Simulation summary

crystal  symmetry  functional  bulk modulus B0 [GPa]
LaMgPd  Pnma  DFT (r2SCAN)  63
EuKP4O12  P21  DFT (r2SCAN)  50
SrMg5In7  Imm2  DFT (r2SCAN)  42
AlZr2Ge  P21/m  DFT (r2SCAN)  124
SnRu2Y5  I4/mcm  DFT (r2SCAN)  64
Ni3Pd5  P4/mmm  DFT (r2SCAN)  188
BaTi4N6  Cmcm  DFT (r2SCAN)  202
BaNiCo2F8  P-1  r2SCAN+U  56